When Na2PO3 (C2/m, monoclinic) is calculated with HSE06 hybrid DFT, the net spin moment is 0.00 μ_B/atom. When LaNb3O9 (C2/m) is calculated with r2SCAN+rVV10, the net spin moment is 0.00 μ_B/atom.